Formula  Case  Functional  Remark  Result
non-crystalline In-Zn oxide of metal composition In:Zn = 2:1  O atom (bonded to 2 In and 2 Zn; 3.30 Å from the defect) at interstitial H (charge +1; as a hydroxyl; nearest metals In at 2.5 Å, In at 2.6 Å, Zn at 2.7 Å, In at 2.8 Å and Zn at 2.9 Å)  r2SCAN  such values missed their lab check; a learned potential made the glass; the sign means little, as η is near 1  quadrupole coupling C_Q of ¹⁷O -3.59 MHz; field-gradient asymmetry η 0.99
amorphous In-Ga-Zn oxide (In:Ga:Zn = 1:1:2)  O atom (bonded to 1 In, 1 Ga and 2 Zn at 1.87 to 2.30 Å), defect-free, quenched sample 7  r2SCAN  such values missed their lab check; a learned potential made the glass  quadrupole coupling C_Q of ¹⁷O -3.17 MHz; field-gradient asymmetry η 0.73
non-crystalline In-Zn oxide of metal composition In:Zn = 1:3  O atom (bonded to 4 Zn at 1.96 to 2.08 Å), defect-free, quenched sample 6  HSE06 on r2SCAN geometries  such values missed their lab check; a learned potential made the glass  quadrupole coupling C_Q of ¹⁷O 2.04 MHz
amorphous InGaZnO<sub>4</sub> cooled from the melt at 3 K/ps  O atom (bonded to 2 In, 1 Ga and 1 Zn at 1.86 to 2.30 Å), defect-free, quenched sample 6  r2SCAN  such values missed their lab check; a learned potential made the glass  quadrupole coupling C_Q of ¹⁷O -3.10 MHz; field-gradient asymmetry η 0.70